formula; symmetry; functional; theoretical energy gap [eV]
orthorhombic GeSi7; Cmm2, orthorhombic; HSE06; 0.8